When a (001) film of SiO2 (about 9 Å thick, with Se for the outermost O) is calculated with PBE0@PBE, the conduction band minimum below the vacuum level is 3.29 eV.